monoclinic Mo2 N4 Ta1 W1 (C2, no. 5), Ta_{Mo}^{0} defect (site 2 of 2), 24-atom supercell, elemental reference states
functional: PET-OMat-S (machine-learned potential)
defect formation energy: -1.74 eV

rhombohedral Ga1 In1 Se1 Te1 (R3m, no. 160), V_{In}^{0} defect (next to 1 Ga and 3 Te), 32-atom supercell, elemental reference states
functional: PET-OMat-S+D3(BJ) (machine-learned potential)
defect formation energy: 2.28 eV